Computed values

According to DFT-r2SCAN, DyCuCd intermetallic (space group P-62m) has a rigidity modulus of 32 GPa and a Young's modulus (Y) of 85 GPa.

According to DFT-r2SCAN, Tl2GaGe3SiBO12 (space group I-4) has an E_form of -1.97 eV per atom.

According to DFT-r2SCAN, platinum silicide (PtSi2) (space group Cmce) has a total magnetic moment per atom of 0.00 μ_B/atom.

According to DFT-r2SCAN, YHF2 (space group Pnma) has a theoretical lowest direct bandgap of 4.98 eV.

At the r2SCAN+rVV10 level, iridium telluride (IrTe2) (space group Pnnm) shows a ρ of 10.28 g/cc, an atomisation energy per atom of 4.44 eV per atom and a total DOS at the Fermi energy of 0.905 per eV per atom. In experiments on IrTe2 (P-3m1), the density is 10.3 g/cm³ (X-ray density).

At the DFT-r2SCAN level, zirconium titanium indium carbide (ZrTiInC) (space group P63mc) (spin-orbit: if heavy) shows a r2SCAN electron-phonon resistivity at 300 K in the lowest-resistivity direction, including any SOC correction of 10.25 μΩ cm, a ratio of worst-direction to best-direction resistivity in r2SCAN, after any SOC correction of 7.31, an electrical resistivity due to phonon scattering at 77 K in the Ziman approximation, using r2SCAN with any correction for spin-orbit interaction of 1.57 μΩ cm, a d ln ρe-ph/dT at T = 300 K (r2SCAN, SOC-corrected where applicable) of 0.411 % per K, an electron Drude lifetime τD at T = 300 K from r2SCAN, with spin–orbit correction if any of 26.5 fs and a plasma energy ħω_p calculated with r2SCAN, including any SOC shift of 3.58 eV.

At the DFT-r2SCAN level, RuGaAl intermetallic (space group Fdd2) shows an average volume per atom of 13.8 Å³/atom.

At the DFT-r2SCAN level, sodium copper titanium selenide (NaCu7Ti2Se8) (space group P-4m2) shows a total magnetic moment per atom of 0.00 μ_B/atom.